| Crystal | Space group | Case | Method | Result |
|---|---|---|---|---|
| Sc4PdCaNa8O12 | No. 2 | - | the Bethe-Salpeter equation (on r2SCAN's bands) | lowest singlet exciton binding energy from the Bethe–Salpeter equation 2.560 eV; singlet–triplet energy gap ΔE_ST 447.9 meV; E(first non-dark singlet) − E(S_1) 1556 meV; first bright exciton energy above S_1 2469 meV |
| β-SrBr2 | - | gap: G0W0 | the Bethe-Salpeter equation (on r2SCAN's bands) | lowest singlet exciton binding energy from the Bethe–Salpeter equation 0.641 eV; first bright exciton energy above S_1 394 meV; E(first non-dark singlet) − E(S_1) 394 meV; total oscillator strength density of the lowest-lying bright exciton 9.15 per nm³; oscillator strength of the first bright exciton along its strongest polarization direction 9.1 per nm³ |